DFT results

Formula  Symmetry  Functional  Remark  Result
rhombohedral La2MgSiO6  #148  r2SCAN  -  hole effective mass (harmonic mean over directions) 1.789 m_0
tetragonal AlGaIn2Sb4  #82  r2SCAN  -  hole effective mass (harmonic mean over directions) 0.086 m_0; highest Γ-point phonon frequency of the simulation cell 308.2 cm-1
monoclinic Ba8SiGe3O16  #6  r2SCAN  doubtful  hole effective mass (harmonic mean over directions) 3.469 m_0
HgZnSTe  I212121  WC  doubtful: the gap is so narrow that the bands may be inverted  hole effective mass (harmonic mean over directions) 0.071 m_0
Ga6AlP5As2  R3m  PBEsol  -  hole effective mass (harmonic mean over directions) 0.216 m_0; isotropic shear modulus μ (Hill approximation) 49.02 GPa; Young's modulus (Voigt–Reuss–Hill average) 122.2 GPa; elastic constant C11 154.0 GPa; elastic constant C12 47.62 GPa
SrCd2O3  Immm  LMBJ  -  hole effective mass (harmonic mean over directions) 1.329 m_0
tetragonal ordered Sn0.25Si0.75O2  #81  HSE06  doubtful  hole effective mass (harmonic mean over directions) 4.234 m_0
triclinic I4BrCl  #1  rVV10  doubtful  hole effective mass (harmonic mean over directions) 2.286 m_0
monoclinic In2TlKCl4  #10  r2SCAN+rVV10  doubtful  hole effective mass (harmonic mean over directions) 0.384 m_0
CdSnBr6  R-3  BEEF-vdW  -  hole effective mass (harmonic mean over directions) 0.846 m_0; isotropic shear modulus μ (Hill approximation) 9.48 GPa; Young's modulus (Voigt–Reuss–Hill average) 24.36 GPa; elastic constant C11 28.58 GPa; elastic constant C12 10.68 GPa
monoclinic BaGe2O5  #15  PBEsol  -  hole effective mass (harmonic mean over directions) 3.086 m_0
CoIr3Sb4Se4  R3  MS-PBEl  -  hole effective mass (harmonic mean over directions) 0.356 m_0
monoclinic ZrTlS2Cl  #11  r2SCAN  doubtful  hole effective mass (harmonic mean over directions) 0.705 m_0
Zr2SnPtS8  P3m1  r2SCAN+rVV10  -  hole effective mass (harmonic mean over directions) 1.980 m_0
monoclinic ordered MgSb0.5As1.5  #5  HSE12s  -  hole effective mass (harmonic mean over directions) 0.340 m_0; isotropic shear modulus μ (Hill approximation) 19.58 GPa; Young's modulus (Voigt–Reuss–Hill average) 50.26 GPa; highest Γ-point phonon frequency of the simulation cell 283.4 cm-1; mixing energy relative to MgAs2 and MgSb2 in the I4122 structure 7.241 meV per atom; Hill-averaged Poisson ratio 0.283
orthorhombic GaB3N2P2  #44  vdW-DF-cx  doubtful  hole effective mass (harmonic mean over directions) 1.407 m_0